DFT results

HSE06+BSE predicts that Ba1 Hf1 O8 V2 [P3̄m1] (-1% biaxial strain in the (10-10) plane) has an Eb^exc of the direct-exciton ground state of 1.311 eV, an energy of the first bright exciton of 3.740 eV and a refractive index at λ = 589 nm from the Bethe–Salpeter equation of 2.050.

TM predicts that Cu2 Mg1 Y1 [Fm3̄m] has a density of states within about 0.2 eV of the Fermi energy of 0.797 states/eV per atom and a ⟨vF⟩ of 4.523 10⁵ m/s.

DFT-PBEsol gives Cu8 Rh1 [I4/mmm] a density of states within about 0.2 eV of the Fermi energy of 0.448 states/eV per atom.

HISS gives Mo1 Te6 V2 [C2/m] (-0.75% uniaxial strain along [010]) a calculated band-gap energy of 0.00 eV.